{"formula": "La2CuPtAu2Ge4", "sg": "C222", "xc": "HSEsol", "volume [Å³/atom]": 19}
{"formula": "K3Cd2Cl7", "sg": "I4/mmm", "xc": "SevenNet-0 (machine-learned potential)", "volume [Å³/atom]": 30}
{"formula": "monoclinic Sr4S3O", "sg": "No. 12", "xc": "r²SCAN", "volume [Å³/atom]": 25}
{"formula": "tetragonal BaPtSi3", "sg": "No. 107", "xc": "PET-MAD-S 1.6 (machine-learned potential)", "volume [Å³/atom]": 20}
{"formula": "MnCo5", "sg": "P-62m", "xc": "r²SCAN", "remark": "doubtful", "volume [Å³/atom]": 11}
{"formula": "rhombohedral B5PAsSb3", "sg": "No. 160", "case": "-0.75% equibiaxial strain in (10-10)", "xc": "CHGNet 0.3.0 (machine-learned potential)", "volume [Å³/atom]": 16}
{"formula": "cubic Mg3BeTe4", "sg": "No. 215", "xc": "PBEsol", "volume [Å³/atom]": 30}
{"formula": "monoclinic Zr6Ni2ON", "sg": "No. 12", "xc": "PET-OMAD-S (machine-learned potential)", "volume [Å³/atom]": 16}
{"formula": "rhombohedral ordered Sn0.4Si0.4Ge0.2", "sg": "No. 160", "xc": "HSE06", "volume [Å³/atom]": 26}
{"formula": "tetragonal Nb2CuGe", "sg": "No. 123", "xc": "HSE06", "volume [Å³/atom]": 16}
{"formula": "Be3ZnSe4", "sg": "P-43m", "case": "at 5 GPa", "xc": "vdW-DF3-opt1", "volume [Å³/atom]": 17}
{"formula": "monoclinic Rb2AuAgS2", "sg": "No. 12", "xc": "PET-OMAD-S (machine-learned potential)", "volume [Å³/atom]": 33}
{"formula": "NbFeSb", "sg": "F-43m", "case": "-2% biaxial strain in the (001) plane", "xc": "r²SCAN", "volume [Å³/atom]": 17}
{"formula": "hexagonal HfCu2", "sg": "No. 191", "case": "+0.75% equibiaxial strain in (0001)", "xc": "HSE06", "volume [Å³/atom]": 15}
{"formula": "4H-SnS2", "sg": "P63mc", "xc": "r2SCAN+D3(BJ)", "volume [Å³/atom]": 23}
{"formula": "cubic ScAu5", "sg": "No. 216", "xc": "r²SCAN", "volume [Å³/atom]": 19}